Computed values

Calculations on an O atom (bonded to 3 In and 1 Ga; 3.29 Å from the defect) at an O vacancy (charge 0; the missing O was bonded to 1 In, 1 Ga and 1 Zn; nearest metals Zn at 1.5 Å, In at 1.6 Å, Ga at 2.6 Å, Ga at 3.3 Å and In at 3.7 Å) in a-InGaZnO4 model prepared by cooling at 3 K/ps with r2SCAN meta-GGA (remark: not checked against measurements; a learned potential made the glass; with the core hole its sign may differ) yield an initial-state ΔBE(O 1s) vs. the O mean in the defect-free film of -0.24 eV and an O 1s BE shift (initial state only, same atom, defective minus pristine) of -0.04 eV. With r2SCAN meta-GGA, we obtain for an O atom (bonded to 4 In; 3.64 Å from the defect) at interstitial H (charge +1; as a hydroxyl; nearest metals In at 2.6 Å, Ga at 2.7 Å, In at 2.7 Å, In at 2.9 Å and In at 3.0 Å) in amorphous InGaZnO_x (In/Ga/Zn molar ratio 3/1/1) (remark: not checked against measurements; a learned potential made the glass; without the cell's charged background, about 0.2 eV higher per unit of positive charge; with the core hole its sign may differ) an initial-state ΔBE(O 1s) vs. the O mean in the defect-free film of -0.03 eV and an O 1s BE shift (initial state only, same atom, defective minus pristine) of 0.19 eV.